{"compound": "RhMgSi2", "space_group": "Cmcm", "method": "v2-sregTM", "average DOS within approximately ±0.2 eV of the Fermi level [states/eV per atom]": 0.289}
{"compound": "TiSnO3", "space_group": "P-1", "system": "Ga substitutional on Sn, 1 in 6", "method": "r2SCAN+rVV10", "energy of substitution [eV]": 0.7}
{"compound": "ZrPdIn2", "space_group": "Cmcm", "system": "(010) surface, 10.4 Å film", "method": "r²SCAN", "work function Φ [eV]": 3.9}
{"compound": "Mn8In", "space_group": "I4/mmm", "method": "PBEsol", "mass per unit volume [g cm⁻³]": 8.946, "avg. NN distance r_NN [Å]": 2.314, "unit-cell edge length a [Å]": 7.607, "lattice parameter c [Å]": 3.556, "mean Mn–neighbor distance (12 nearest neighbors) [Å]": 2.517}
{"compound": "Ru7Nb2Ta2Ti3", "space_group": "Pm", "system": "neutral Ti vacancy (site 3 of 3), 28-atom cell", "method": "HSE06", "average DOS within approximately ±0.4 eV of the Fermi level [states/eV per atom]": 0.458}
{"compound": "Ni3Nb2Si Laves phase (10-10) surface", "system": "8.3 Å film", "method": "LDA", "work function Φ [eV]": 4.4}
{"compound": "Mo3Pt2N", "space_group": "P4132", "system": "(001) surface, 3.4 Å film", "method": "HISS", "work function Φ [eV]": 4.6}
{"compound": "V2Hg2O7", "space_group": "C2/m", "method": "PBEsol", "median ħω of optical transitions [eV]": 5.047}
{"compound": "hR24-WB3 (10-10) surface", "system": "7.5 Å film", "method": "HSE06", "average DOS within approximately ±0.2 eV of the Fermi level [states/eV per atom]": 0.224}
{"compound": "CdHg2Te3", "space_group": "Cc", "system": "(010) surface, 6.9 Å film", "method": "HSE06", "E_vac − E_VBM [eV]": 5.4}
{"compound": "PdTi (110) surface", "space_group": "P4/mmm", "system": "3.9 Å film", "method": "SCAN+rVV10", "remark": "doubtful: it includes the strain energy of another functional's geometry", "specific surface energy [J m-2]": 2.2}
{"compound": "ordered Cd0.8Hg0.2S0.8Te0.2", "space_group": "Cm", "method": "HISS", "calculated bandgap [eV]": 1.3}
{"compound": "In3Zn8La3", "space_group": "C2/m", "system": "Pb substitutional on In (8-fold site), 1 in 6", "method": "r2SCAN+SOC", "average DOS within approximately ±0.4 eV of the Fermi level [states/eV per atom]": 0.470}
{"compound": "ordered Ga0.2Al0.8N", "space_group": "I4/m", "system": "Pb substitutional on Ga, 1 in 4", "method": "r²SCAN", "unit-cell edge length a [Å]": 6.549, "lattice parameter c [Å]": 4.129, "mean dopant-site bond length (CN = 6) [Å]": 2.253, "lattice volume change on a per-atom basis [%]": 4.517}
{"compound": "Ni3Fe2Ca", "space_group": "P6/mmm", "system": "neutral interstitial Ca, 36-atom cell, from the pure elements", "method": "BEEF-vdW", "remark": "doubtful: it includes the strain energy of another functional's geometry", "formation enthalpy [eV]": 1.6}
{"compound": "Y8GeTe3Se3", "space_group": "R-3m", "method": "r2SCAN+D3(BJ)", "average DOS within approximately ±0.4 eV of the Fermi level [states/eV per atom]": 0.429}
{"compound": "RbAlO2", "space_group": "I-42d", "system": "(110) surface, 7.9 Å film", "method": "r2SCAN+D3(BJ)-ATM", "specific surface energy [J m-2]": 1.4}
{"compound": "TiHf2S6", "system": "neutral S on the Hf site in a sheet, 36-atom cell", "method": "mBEEF", "remark": "doubtful", "electron affinity [eV]": 5.4}
{"compound": "BiHgAs", "space_group": "P3m1", "method": "PBEsol", "bulk elastic modulus [GPa]": 38}
{"compound": "Ti8MoSi3C3", "space_group": "Cmcm", "system": "far pair", "method": "HSE06", "average DOS within approximately ±0.4 eV of the Fermi level [states/eV per atom]": 0.409}
{"compound": "K8Na3Tl13", "space_group": "R-3m", "system": "neutral Na-on-Tl antisite (next to 4 K, 2 Na and 6 Tl), 24-atom cell", "method": "r²SCAN", "average DOS within approximately ±0.4 eV of the Fermi level [states/eV per atom]": 0.389}
{"compound": "YSI", "system": "Cl substitutional on S in a sheet, 1 in 12", "method": "r²SCAN", "unit-cell edge length a [Å]": 4.190, "b [Å]": 5.373, "out-of-plane distance between the outermost atoms [Å]": 6.667, "mean dopant-site bond length (CN = 4) [Å]": 2.866, "areal strain based on area per atom [%]": 0.453}
{"compound": "RuCaSr2O6", "space_group": "Fm-3m", "method": "HSEsol", "remark": "not the ground state", "average DOS within approximately ±0.4 eV of the Fermi level [states/eV per atom]": 0.259, "spin polarization ratio near the Fermi energy [%]": 99.69, "highest spin magnetic moment among all atomic sites [μ_B]": 1.255}
{"compound": "ordered Sc0.5Ga0.25Al0.25N (010) surface", "space_group": "C2/m", "system": "7.7 Å film", "method": "LDA", "electron affinity [eV]": 3.3}
{"compound": "TiHf4N4", "space_group": "I4/m", "method": "r²SCAN", "average DOS within approximately ±0.2 eV of the Fermi level [states/eV per atom]": 0.435}
{"compound": "NaCl-type InSe", "system": "Sr substitutional on In, 1 in 16", "method": "HSE06", "energy of substitution [eV]": -2.9}
{"compound": "Ti2Pt2GaSb", "space_group": "I-42d", "method": "PET-OMat-S+D3(BJ) (machine-learned potential)", "Voigt–Reuss–Hill shear modulus [GPa]": 56.52, "Young's modulus E in the Hill approximation [GPa]": 150.4, "elastic stiffness c11 [GPa]": 204.3, "elastic stiffness c12 [GPa]": 122.7, "elastic stiffness c13 [GPa]": 120.2, "elastic stiffness c33 [GPa]": 199.1}
{"compound": "PtVHf2 (110) surface", "space_group": "P4/mmm", "system": "6.9 Å film", "method": "vdW-DF2", "remark": "doubtful: it includes the strain energy of another functional's geometry", "specific surface energy [J m-2]": 1.6}
{"compound": "InTeS", "space_group": "P21/c", "system": "(001) surface, 13.2 Å film", "method": "MS-B86bl", "E_vac − E_VBM [eV]": 5.4}
{"compound": "α-B", "system": "Cr substitutional (7-fold site), 1 in 48", "method": "r²SCAN", "total spin magnetic moment of the cell [μ_B]": 3, "highest spin magnetic moment among all atomic sites [μ_B]": 2.685}
{"compound": "TaWO4", "space_group": "Pmn21", "system": "(100) surface, 4.1 Å film", "method": "r²SCAN", "work function Φ [eV]": 2.9}
{"compound": "CaKRbH4", "space_group": "I4mm", "system": "neutral K vacancy, 35-atom cell, from the pure elements", "method": "r²SCAN", "formation enthalpy [eV]": 3.7}